| crystal | space group | case | theory | result |
|---|---|---|---|---|
| C2Ge2SiSn3 | Cmm2 | - | PBE | E_f 0.55 eV/atom |
| NbO4Ti | I-4m2 | (100) surface plane, 3.9 Å film | PBEsol | mean distance to the closest neighbouring atom 1.866 Å; film thickness (nucleus to nucleus) 2.312 Å; min. internuclear distance 1.780 Å |